1. NbMoS₄ (space group Cm, No. 8), 2D sheet, 1-layer-thick film: r2SCAN+D3(BJ) mean density of states in a window of roughly ±0.2 eV centred on E_F 0.452 states/eV per atom
2. SrH₂S₂ (space group P-3m1, No. 164): r2SCAN+D4 m_e* 0.64 mₑ
3. Y₄PtZn₂Al (space group R-3m, No. 166): PET-MAD-S 1.6 (machine-learned potential) wavenumber of the lowest-lying optical phonon at the Brillouin zone centre (negative if imaginary) 60.56 cm⁻¹
4. K2PtSb2 (space group Cmcm), (100) surface, 10.3 Å film: PET-OMat-S (machine-learned potential) surface energy per unit area 0.19 J/m2